Simulation summary

Q: What does PBEsol give for the (11-20) surface of Ba2Ag2PBi in #187 (9.4 Å film)?
A: The surface energy σ is 0.65 J m⁻².